First-principles data

Calculations on IrLi₂NaH₆ (space group P3̄m1) with HSE06 hybrid DFT yield a calculated energy gap of 4.49 eV.
With HISS, we obtain for SnTi₃ (space group Pm3̄m) (+3.38% shear strain between [110] and [001]) a calculated energy gap of 0.00 eV.